Simulation summary

Ti3Au2C2 (space group R-3m), (0001) surface; DFT-PBEsol; electron work function 3.94 eV
Sc3CO2 (space group Immm), (130) surface; DFT-r2SCAN; electron work function 1.86 eV